## K2SiF2Br2Cl2 (Fmmm, #69)
DFT (PBEsol) results
average volume per atom: 24.3 Å^3/atom